Computed values

[r2SCAN] RhAl (space group Pm-3m), He at a vacancy trap on the Al sublattice, He coordinated by 8 Rh and 6 Al: Bader charge on He = -0.10 e, helium atomic volume V from Bader partitioning = 5.1 Å3
[r2SCAN+rVV10] parallel-plate capacitor of wurtzite-type Al₀.₆₇Sc₀.₃₃N(0001) with both Pt(111) plates grounded, 8 cation planes thick, ordered alloy with zigzag chains of the rarer cation, fcc Pt strained to fit the film, abrupt single-domain model, polarized from bottom to top, with one added N atom in the layer of cation plane 7 from the bottom, one per 55 Å², neutral cell, planes counted from the interface that the polarization points away from (remark: not checked against measurements): plane-resolved DOS at E = EF in cation plane no. 7 = 0.048 per eV per cation, plane-resolved DOS at E = EF in cation plane no. 8 = 0.042 per eV per cation
[r2SCAN+rVV10//rev-vdW-DF2] decomposition of SiHCl₃* to SiCl₃* + H* over silicon-terminated NbSi₂(10-12) with preadsorbed chlorine (9.1 atoms/nm²), A = 1.53 nm² (remark: the same calculation in rev-vdW-DF2 missed its lab check on clean surfaces' barriers; the layer has a lower arrangement that the search missed; the surface itself rearranges; counts from the reactant's rearranged layer; the top may be too high, as its layer is in a higher form than the reactant's; the search may have missed a lower arrangement of the layer; may include a further rebuilding of the surface; the clean surface's value is doubtful): ΔETS relative to the clean surface (gas-phase reference for both) = 1.77 eV
[r2SCAN+rVV10] a bilayer of HfSSe (S-Hf-Se from the bottom) on ZrS2 in AbC CbA stacking, sites lettered from the bottom, anions in capitals, strained to a common lattice (remark: not checked against measurements): E − E(AbC AcB) = 63.09 meV per unit cell, interlayer distance between facing atomic planes = 3.578 Å, potential step ΔV (upper minus lower vacuum) = -18.9 mV
[HSE06] In on Hf's site near the interface of amorphous HfO2 on amorphous InGa3Zn2O8, 0.4 Å into the amorphous HfO2 from interface 1, at a site bonded to 6 O (remark: one site in one model; involves a charge at which the stack's own anions bond to each other; not converged with the cell's size; this method missed its lab check): effective U for charge state 0 = -0.94 eV
[harmonic transition-state theory on r2SCAN+rVV10//rev-vdW-DF2] Si₃H₈* → SiH₃SiH₂SiH₂* + H* on Co/Si-terminated CoSi(100) with 3.2 Me-amd per nm², 1.56 nm² cell, Me-amd: N,N'-dimethylacetamidinate (remark: the same calculation in rev-vdW-DF2 missed its lab check on clean surfaces' barriers; the layer rearranges into a lower form than its reference; the layer has a lower arrangement that the search missed; the slab's lower magnetic state isn't used): log10(k_rev/s⁻¹) at 300 °C, per site at unit coverages = 5.4
[HSE06 on r2SCAN geometries] non-crystalline In-Ga oxide of metal composition In:Ga = 1:1, O atom (bonded to 3 Ga at 1.90 to 1.98 Å), defect-free quenched configuration #6 (remark: such values missed their lab check; a learned potential made the glass): ¹⁷O quadrupolar coupling constant C_Q = 3.90 MHz
[PBEsol ΔSCF on r2SCAN+rVV10 geometries] clean AlN(10-10) surface, surface Al atom (bonded to H and 3 N; 0.1 Å above the adsorbate-free surface's top heavy atom) beside reacted SiH3(NMe2) (split into C2H8NSi (on Al and N) and H (on Al)), adsorbed at an areal density of 1.08/nm² (remark: its lab check passed, but had no case like this; its calibration, in a metal, may not carry over; other products may be lower): Al 2p3/2 core-level binding energy (CLBE, from the surface's pre-adsorption vacuum level, aligned to one measured peak) = 77.96 eV
[ωB97X-D3(BJ)] transition state for the gas-phase ligand-exchange reaction SnH(CH₃)₃ + BH₃ → SnH₂(CH₃)₂ + BH₂CH₃, on the singlet surface: magnitude of the imaginary wavenumber = 277 cm⁻¹, Sn–B distance for the extra bond between the two reactants = 2.69 Å, bond order (Mayer) of the additional Sn···B bonding interaction between the reactants = 0.17, sum of Hirshfeld charges on the atoms of the first reactant = 0.25 e
[HSE06 on r2SCAN geometries] In-doped GaP (F-43m, 7.7×10²⁰ cm⁻³, 3.12% of Ga sites substituted), periodically doped with neutral impurities, r2SCAN cell parameters from before doping, excluding SOC (remark: not checked against measurements): conduction band velocity normalized to the undoped band's at the level one electron per dopant would reach (corrected for the dopant array's band folding) = 1, conduction-band spectral weight after unfolding, at the energy one electron per impurity atom would reach = 98 %, In-projected weight of the conduction band at the EF expected for one electron per dopant = 1.7 %, percentage contribution of the replaced atom to the undoped conduction band, at the level it would fill to if each dopant gave one electron = 1.9 %
[r2SCAN+rVV10] α-cristobalite SiO2(101) with 4.9 single silanols per nm², band of the antisymmetric Si-O stretch of O bonded to La and two Si (one mode per cell) at the reacting site after the step La-O-H* + HfCl4 → La-O-HfCl3* + HCl (earlier: LaCp3 binds at O-H and loses Cp as CpH, then H2O replaces the grafted group's Cp with OH, releasing CpH (twice)), 1.6 nm² cell (remark: the product may have lower forms): average length of the bonds undergoing the stretching vibration = 1.637 Å, Cartesian interatomic force constant along the bond = 22.5 eV/Å², band composition (share of the assigned motion) = 50 %
[HSE06 on r2SCAN geometries] amorphous In-Ga-Zn oxide (In:Ga:Zn = 1:2:1), In atom (bonded to 5 O; to 6 O without the defect; 2.20 Å from the defect) at an O vacancy holding two H (charge +2; as one H on metal and a hydroxyl; the missing O was bonded to 2 In, 1 Ga and 1 Zn; nearest metals Zn at 2.0 Å, In at 2.2 Å, In at 2.3 Å, Ga at 2.5 Å and In at 3.4 Å) (remark: such values missed their lab check, which had only other elements; a learned potential made the glass): nuclear quadrupole interaction constant C_Q(¹¹⁵In) = 233 MHz
[rev-vdW-DF2] clean Rh(111) surface, band of the C-H stretch of CH3 bonded to C (mixed with the C-H stretch of CH2 bonded to C and two Rh; the higher in wavenumber of 2 such; one mode per cell) at the reacting site before the step Et* + H* → C2H6 (earlier: C2H6 dissociates at a bond to H), simulation cell of 1.0 nm²: average length of the bonds undergoing the stretching vibration = 1.106 Å
[ωB97X-D3(BJ)] the reactant complex of the gas-phase protolysis Sc(OH)2Cl + H2O → Sc(OH)3 + HCl, singlet: Sc–Cl separation for the bond that undergoes scission in the reaction = 2.37 Å, Mayer bond order of the Sc–Cl bond broken in the reaction = 0.86, H–O separation for the bond that undergoes scission in the reaction = 0.97 Å, Mayer bond order of the H–O bond broken in the reaction = 0.94, d(Sc–O) for the bond formed by the reaction = 2.24 Å, MBO of the Sc–O bond that forms in the reaction = 0.34
[a mean-field microkinetic model on RPBE//rev-vdW-DF2 (worse than guessing on published processes)] (MeCp)Ir(CHD)/NH₃ thermal ALD process for Ir on Ir(100), doses: 10 Pa for 2 s then 100 Pa for 10 s, with 5 s purges, chd: 1,3-cyclohexadiene (remark: this model missed its lab check; depends on steps whose barriers are unknown; the precursor already loosens a ligand as it lands; the model has no sink for the precursor's carbon, so any that stays limits growth; no growth of Ir, with solid C favoured; that may be false, as this functional puts deposition too far uphill): net per-cycle Ir growth at 300 °C = 0.00 atoms/nm², net per-cycle Ir growth at 400 °C = 0.030 atoms/nm²
[rev-vdW-DF2 on r2SCAN+rVV10 geometries] single In atom on suspended pristine single-layer 1H-MoS₂, 2% biaxial tension applied (remark: the same calculation in r2SCAN+rVV10 missed its lab check): depth of the deepest binding site below the free-atom energy (positive if bound) = 1.58 eV, relative energy of the permeation transition state (reference: isolated atom) = 4.09 eV
[r2SCAN+rVV10] surface-fluorinated monoclinic ZrO₂(-111) (F coverage: 18.0 atoms/nm²), ligand transfer F* + AlH(CH3)2 → H* + AlF(CH3)2, which hands H to a top Zr atom (originally bonded to 5 F and 3 O), cell area 1.33 nm² (remark: not checked against measurements; the product has a lower form; the starting site has a lower form; the surface is metastable, as it has a lower form): ΔE (separated reactants → separated products) = 0.74 eV, reaction energy of the product desorption step = 1.92 eV
[RPBE//rev-vdW-DF2] NO/Ru(0001) precovered with dmpd at a density of 1.3 nm⁻², 1.59 nm² cell, dmpd: 2,4-dimethylpentadienyl (remark: the same calculation in rev-vdW-DF2 missed its lab check on clean surfaces; the clean surface's cell may differ in width): ΔE_ads relative to the clean surface (positive = weaker adsorption) = -0.17 eV
[r2SCAN] HfZrO₄ (space group Pc), N(O)-Si(Hf) complex, polar orthorhombic phase, Hf and Zr in alternate (001) planes, charge +2, at a 4-fold site of O, C1 symmetry, local vibrational mode: the highest of 4, mainly a stretch of O-N (remark: its lab check passed, but had no case like this): ν_harm = 1063 cm⁻¹, harmonic wavenumber after ¹⁴N → ¹⁵N isotopic substitution at the defect N atom = 1046 cm⁻¹, harmonic LVM frequency with one ¹⁶O located 1.37 Å from the defect N replaced by ¹⁸O = 1032 cm⁻¹
[PBEsol] bare Al(111), band of the antisymmetric deformation of CH3 bonded to N (4 modes per cell) at the reacting site after the step SiMe3* → SiMe2* + Me* (earlier: SiMe3(NMe2) dissociates at its bond to NMe2), 1.1 nm² cell (remark: such values missed their lab check in r2SCAN+rVV10; the product may have lower forms): mean harmonic wavenumber weighted by IR intensity = 1409 cm⁻¹
[optB88-vdW//rev-vdW-DF2] SiH2I2 adsorbed on Si-terminated IrSi(011) (axes b < a < c) precovered with 2.5 CH2CHCH2 per nm², 1.57 nm² cell (remark: the same calculation in rev-vdW-DF2 missed its lab check on clean surfaces; it may split as it lands): energy of adsorption (negative = exothermic) = -0.60 eV
[LDA] polar orthorhombic (Pca21) HfO2 with Sc on 12.5% of the cation sites and compensating vacancies on 3.12% of the O sites, (111) film at +2% biaxial strain, one quasi-random Hf28Sc4O62 cell, uniform polarization reversal with oxygen crossing the cation planes, through Pbcm (remark: the same calculation in r2SCAN+rVV10 missed its lab check; real films switch at far lower fields): intrinsic coercive field from max. dE/dP along the path, forward switching = 18.7 MV/cm, theoretical intrinsic coercivity from the steepest slope of the polarization-reversal path, backward = 19.5 MV/cm
[a mean-field microkinetic model on rev-vdW-DF2 (worse than guessing on published processes)] ZrSi₂ by thermal ALD from Zr(N(CH₃)₂)4 (first pulse) and SiH₃Cl (second pulse) on the Si-terminated ZrSi₂(021) surface (axes c < a < b), doses: 10 Pa for 2 s then 100 Pa for 10 s, with 5 s purges (remark: this model missed its lab check; growth from the precursor alone may be false; the model has no sink for the precursor's carbon, so any that stays limits growth; saturation is unsure, as dense layers rebuild the surface; self-limited growth, off the film's composition, with solid ZrC favoured; the precursor alone deposits more if its residues can form a compound; not yet steady; growth that counts as self-limited may still rise with the dose): net per-cycle Si growth at 300 °C = 0.030 atoms/nm², net per-cycle Zr growth at 300 °C = 1.4 atoms/nm²
[rev-vdW-DF2] CH₂OH* on (CH₃)₃CN-precovered Mo(321), 3.0 (CH₃)₃CN nm⁻², A = 1.67 nm² (remark: this method missed its lab check on clean surfaces; the layer has a lower arrangement that the search missed; the search may have missed a lower arrangement of the layer): formation energy referenced to gas-phase CH₄, H₂O and H₂ = 0.37 eV